DFT results

| Compound | Symmetry | Functional | Crystallographic density D$_{x}$ [g/cc] | Energy above the convex hull of competing phases [meV atom⁻¹] | Cohesive energy of the solid [eV per atom] |
|---|---|---|---|---|---|
| BaSrCoN$_{2}$ | C2/m | r²SCAN | 5.25 | 48 | 4.22 |